Computed values

Within r²SCAN+rVV10, PH3 adsorbed on α-cristobalite SiO2(101) with 4.9 F per nm² (coverage 0.61 per nm², intact) is found to have a minimum nonbonded P(ads)···Si(surf) distance of 3.86 angstrom and a largest change in P-H bond length on adsorption of -0.002 angstrom.